Simulation summary

With transition-state theory on optB88-vdW//r2SCAN+rVV10, we obtain for the reaction O-H* + Ru(dmbd)(CO)3 → O-Ru(CO)3(dmbd·H)* (Ru(dmbd)(CO)3 = tricarbonyl(2,3-dimethylbutadiene)ruthenium) at a full inhibitor layer of bis(dimethylamino)dimethylsilane (bound by SiMe2(NMe2)2 + H* → SiC4H12N* + C2H7N; 0.7 per nm²) on methylated a-SiO₂ (SiOCH model) with 2.8 Si-CH₃ and 1.4 OH per nm² (surface cell area 1.45 nm², p = 10 Pa) (remark: not checked against measurements; one patch of a glass that a learned potential made; the slab may have a lower form; with estimated vibrations) a log10 of the rate constant of the reaction from the adsorbed state in s⁻¹ (250 °C) of -18.3.

Calculations on the reaction Si(nPr)Cl3 → SiC3H7Cl* + Cl* + Cl* (in which further bonds part too; Si(nPr)Cl3 = trichloro(propyl)silane) on bare W(110) surface (surface cell area 1.13 nm², p = 10 Pa) with transition-state theory on optB88-vdW//r2SCAN+rVV10 (remark: r2SCAN+rVV10 missed its lab check on sticking probabilities; a lower path may exist) yield a log10 of the rate constant of the reaction from the adsorbed state in s⁻¹ (250 °C) of 8.2.

With transition-state theory on rev-vdW-DF2//r2SCAN+rVV10, we obtain for the reaction O-H* + MoCl5 → O-MoCl4* + HCl at a full inhibitor layer of benzenethiol (bound by PhSH + OH* → C6H5S* + H2O; 2.7 per nm²), less one molecule per cell, on a-Al₂O₃ with an OH site density of 7.2 sites/nm² (surface cell area 1.11 nm², p = 10 Pa) (remark: not checked against measurements; one patch of a glass that a learned potential made; the slab has a lower form; with estimated vibrations) a log10 of the rate constant of the reaction from the adsorbed state in s⁻¹ (400 °C) of 2.6.

With transition-state theory on rev-vdW-DF2//r2SCAN+rVV10, we obtain for the reaction SiMe2(NMe2)2 → SiMe2(NMe2)* + NMe2* (SiMe2(NMe2)2 = bis(dimethylamino)dimethylsilane) on amorphous HfO2 with 6.7 OH per nm² (1.19 nm² cell, gas at 10 Pa) (remark: this method missed its lab check on sticking probabilities; one patch of a glass that a learned potential made; with estimated vibrations) a log10 of the rate constant of the reaction from the adsorbed state in s⁻¹ (250 °C) of -1.5.

With transition-state theory on rev-vdW-DF2//r2SCAN+rVV10, we obtain for the reaction Hf(MeCp)2Me(OMe) → C14H19HfO* + H* (by C-H scission; Hf(MeCp)2Me(OMe) = methoxo(methyl)bis(methylcyclopentadienyl)hafnium) at a full inhibitor layer of butanethiol (bound by BuSH → C4H9S* + ½ H2; 5.7 per nm²) on bare Ru(0001) surface (surface cell area 1.57 nm², p = 10 Pa) (remark: not checked against measurements; a surface atom is drawn up, over an unknown barrier; from a constrained structure, not a true saddle; the inhibitors move aside, over an unknown barrier; with estimated vibrations) a log10 of the rate constant of the reaction from the adsorbed state in s⁻¹ (250 °C) of -54.0.

With transition-state theory on rev-vdW-DF2//r2SCAN+rVV10, we obtain for the reaction Mo(NMe2)4 → MoC8H24N4* (in which the surface's N-Si bond parts; Mo(NMe2)4 = tetrakis(dimethylamido)molybdenum) on amorphous Si3N4 with 4.3 NH2 and 4.3 NH per nm² (1.16 nm² cell, gas at 10 Pa) (remark: this method missed its lab check on sticking probabilities; a structure isn't fully relaxed; its edge-sharing tetrahedra may be unusually reactive; one patch of a glass that a learned potential made; the adsorbed and transition states count from slightly different forms of the surface; the slab has a lower form; with estimated vibrations) a log10 of the rate constant of the reaction from the adsorbed state in s⁻¹ (250 °C) of -2.4.

With transition-state theory on ωB97M-V//r2SCAN+rVV10, we obtain for the reaction O-[C5H13O2Si]* + Ru(EtCp)2 → O-Ru(EtCp)* + [C5H13O2Si]EtCp (Ru(EtCp)2 = bis(ethylcyclopentadienyl)ruthenium) at a full inhibitor layer of trimethoxy(propyl)silane (bound by Si(nPr)(OMe)3 + H* → SiC5H13O2* + CH4O; 1.6 per nm²), less one molecule per cell, on amorphous Ta2O5 with 4.7 OH per nm² (1.27 nm² cell, gas at 10 Pa) (remark: not checked against measurements; from a constrained structure, not a true saddle; one patch of a glass that a learned potential made; the slab has a lower form; with estimated vibrations) a log10 of the rate constant of the reaction from the adsorbed state in s⁻¹ (250 °C) of -43.0.

With transition-state theory on rev-vdW-DF2//r2SCAN+rVV10, we obtain for the reaction Hf(NMe2)4 → C8H23HfN4* + H* (by C-H scission; Hf(NMe2)4 = tetrakis(dimethylamido)hafnium) at a full inhibitor layer of butylphosphonic acid (bound by BuPO3H2 → PC4H10O3* + ½ H2; 5.4 per nm²) on bare Cu(111) surface (surface cell area 1.48 nm², p = 10 Pa) (remark: not checked against measurements; a surface atom is drawn up, over an unknown barrier; from a constrained structure, not a true saddle; with estimated vibrations) a log10 of the rate constant of the reaction from the adsorbed state in s⁻¹ (250 °C) of -24.6.

Calculations on the reaction BuPO3H2 → C4H10O3P* + H* (by C-H scission; BuPO3H2 = butylphosphonic acid) on bare Mo(110) surface (surface cell area 1.12 nm², p = 10 Pa) with transition-state theory on rev-vdW-DF2//r2SCAN+rVV10 (remark: this method missed its lab check on sticking probabilities; with estimated vibrations) yield a log10 of the rate constant of the reaction from the adsorbed state in s⁻¹ (250 °C) of 6.9.